DFT results

According to HSE06, oxygen vacancy near the a-Al2O3/a-InGa3Zn2O8 interface (a-InGa3Zn2O8 side, 6.5 Å from interface 2, local coordination 1 Ga + 2 In + 1 Zn) (remark: one site in one model; one charge is only metastable; the glass itself may hold the carrier; a nearby site is lower; a lower state of another sort isn't counted; not converged with the cell's size; a lower structure may be missing; this method missed its lab check; includes rebonding) has an unrelaxed trap level (+1 → +2, initial-state geometry) above the valence band top of amorphous InGa3Zn2O8 of 0.92 eV, a Franck-Condon shift in the final state of the +1 → +2 charge transition of 2.54 eV and a configuration-coordinate difference ΔQ between the +2 and +1 charge states of 18.1 amu^½ Å.